First-principles data

Al (aluminum) (space group Fm-3m, no. 225), B-O interstitial pair, 108-atom host supercell, solutes separated by 2.62 Å, no host atom adjacent to both, 4 aluminum atoms around B and 4 around O | DFT (r2SCAN) (remark: not checked against measurements) | binding energy (positive if they attract) -0.564 eV
hydroxyl-covered monoclinic HfO₂(-111) with OH densities of 2.3 nm⁻² (terminal) and 2.3 nm⁻² (bridging), Si atom (bonded to 3 H, and to O of the surface) of intact adsorbed SiH4, coverage 0.76 × 10¹⁴ cm⁻² | PBEsol ΔSCF on r²SCAN+rVV10 geometries (remark: its lab check passed, but had no case like this) | core-level Si 2p3/2 binding energy (from the vacuum level of the adsorbate-free surface, calibrated to one measured line) 105.87 eV
aqueous oxidation of the Si-Si bond of SiF-Si across the dimer of a nine-atom cage cut from Si(100) and capped with H (a cluster model of silicon) by peracetic acid, with 3 extra water molecules treated explicitly, 1 mol L⁻¹ etchant, oxidation via a multistep mechanism | r²SCAN-D4/SMD//B3LYP-D4 (remark: this method missed its lab check; the change with temperature is unreliable) | log10 of the Eyring rate per bond in s⁻¹ (80 °C, 1 mol/L of etchant) 2.7
interstitial H in the HfO₂/Si(001) interface region, 0.6 Å into the Si from interface 1, the upper (001) face of Si against HfO2, bonded to 1 O at charge +1, bonded to 1 Hf + 1 Si at charge -1 | hybrid DFT (HSE06) (remark: one site in one model) | net spin moment (charge state -1) 0.00 μB | length of the H atom's shortest bond, to Si (charge state -1) 1.73 Å | intrinsic atomic orbital (IAO) charge of the H atom (charge state -1) -0.29 e
the gas-phase dissociative ionization e⁻ + InCl2I → InClI⁺ + Cl + 2 e⁻ | PBE0-D3(BJ)//ωB97X-D3(BJ) (remark: not checked against measurements) | thermochemical threshold energy at 0 K 11.30 eV
wurtzite BeO (space group P63mc), In on Be's site | r²SCAN with HSE06 band edges (remark: such peaks were too low in GaN; this method missed its lab check on levels) | emission peak if radiative (hole capture at charge 0) 5.18 eV
hydroxylated monoclinic ZrO₂ (-111) surface with a bridging OH density of 4.5 nm⁻², reaction O-H* + SiMe3(NMe2) → O-SiMe3* + HNMe2 (SiMe3(NMe2) = (dimethylamino)trimethylsilane), 1.33 nm² supercell, gas pressure 10 Pa | transition-state theory on ωB97M-V//r²SCAN+rVV10 (remark: r2SCAN+rVV10 missed its lab check on sticking probabilities; includes a rearrangement of the surface) | log10 of the net rate per site in s⁻¹, ignoring competing reactions (150 °C) -0.3 | log10 of the net rate per site in s⁻¹, ignoring competing reactions (250 °C) -0.8 | log10 of the net rate per site in s⁻¹, ignoring competing reactions (350 °C) -1.1 | log10 of the net rate per site in s⁻¹, ignoring competing reactions (450 °C) -1.3
gas-phase reaction [Be(OtBu)2]2 → 2 Be(OtBu)2 | ωB97M(2)//PBE0-D3(BJ) (remark: not checked against measurements) | dissociation enthalpy at 298 K 224.3 kJ/mol